Calculated properties

Within PET-OMAD-S (machine-learned potential), silica [Fd-3m] (+1.2% uniaxial strain along [001]) is found to have an E_strain of 0.597 meV per atom and a stress along the uniaxial loading direction (positive for tension) of 0.950 GPa.

Within GGA-PBE, argutite (germania) (-3% biaxial strain in the (001) plane) is found to have an E_strain of 19.68 meV per atom and an average in-plane stress (σ_xx + σ_yy)/2 (tensile > 0) of -11.11 GPa.

Ba2FeNbO6 [P4/mmm] (+2.4% shear strain between [100] and [001]) was studied in SevenNet-l3i5 (machine-learned potential), where its E_strain equals 2.146 meV per atom and its shear component of the stress tensor equals 2.048 GPa.

Ba3ZrHf2O9 [P4/mmm] (+1% biaxial strain in the (001) plane, other dimensions held) was studied in GGA-PBEsol, where its E_strain equals 3.371 meV per atom and its average in-plane stress (σ_xx + σ_yy)/2 (tensile > 0) equals 4.016 GPa.

Within PET-OMat-S (machine-learned potential), YScAlN₃ [Imm2] (-2% biaxial strain in the (010) plane) is found to have an E_strain of 12.26 meV per atom and an average in-plane stress (σ_xx + σ_yy)/2 (tensile > 0) of -8.841 GPa.

Within SevenNet-0 (machine-learned potential), ordered Fe₃Ge₀.₅Si₀.₅ [P4/mmm] (-1% biaxial strain in the (001) plane) is found to have an E_strain of 1.109 meV per atom and an average in-plane stress (σ_xx + σ_yy)/2 (tensile > 0) of -1.539 GPa.

Within r2SCAN+D3(BJ), ScIn2GaO6 [R3] (-1.2% biaxial strain in the (0001) plane) is found to have an E_strain of 3.866 meV per atom and an average in-plane stress (σ_xx + σ_yy)/2 (tensile > 0) of -4.547 GPa.

Ge₂SiN₄ [R3m] (-0.75% biaxial strain in the (0001) plane) was studied in PET-OMat-S (machine-learned potential), where its E_strain equals 2.204 meV per atom and its average in-plane stress (σ_xx + σ_yy)/2 (tensile > 0) equals -4.977 GPa.

ordered W₀.₅Mo₀.₅Se₂ [P-6m2] (-0.75% uniaxial strain along [0001]) was studied in LDA, where its E_strain equals 0.290 meV per atom and its stress along the uniaxial loading direction (positive for tension) equals -0.427 GPa.

Within Tersoff (force field), Ge5Si9 [R3m] (-0.75% uniaxial strain along [0001]) is found to have an E_strain of 0.603 meV per atom and a stress along the uniaxial loading direction (positive for tension) of -1.234 GPa.

AgAlSeS [I2₁2₁2₁] (-3% biaxial strain in the (001) plane) was studied in GGA-PBE, where its E_strain equals 7.932 meV per atom and its average in-plane stress (σ_xx + σ_yy)/2 (tensile > 0) equals -1.841 GPa.

Within PET-MAD-S 1.6 (machine-learned potential), ordered Cd₀.₅Zn₀.₅Te [P-4m2] (-1.6% uniaxial strain along [001]) is found to have an E_strain of 0.816 meV per atom and a stress along the uniaxial loading direction (positive for tension) of -0.507 GPa.

InGaP2 [P3m1] (-2.4% biaxial strain in the (0001) plane) was studied in r²SCAN, where its E_strain equals 14.67 meV per atom and its average in-plane stress (σ_xx + σ_yy)/2 (tensile > 0) equals -4.356 GPa.

ordered Hf₀.₆Zr₀.₄S₀.₆Se₁.₄ [P3m1] (-1.5% biaxial strain in the (0001) plane) was studied in r2SCAN+D3(BJ), where its E_strain equals 5.462 meV per atom and its average in-plane stress (σ_xx + σ_yy)/2 (tensile > 0) equals -2.435 GPa.

Within PET-MAD-S 1.6 (machine-learned potential), Ga₄ScAlN₆ [Cm] (-1.2% uniaxial strain along [001]) is found to have an E_strain of 1.214 meV per atom and a stress along the uniaxial loading direction (positive for tension) of -2.714 GPa.

Within PET-OMAD-S (machine-learned potential), Ag₂In [Pmm2] (+1.2% biaxial strain in the (100) plane) is found to have an E_strain of 1.629 meV per atom and an average in-plane stress (σ_xx + σ_yy)/2 (tensile > 0) of 1.110 GPa.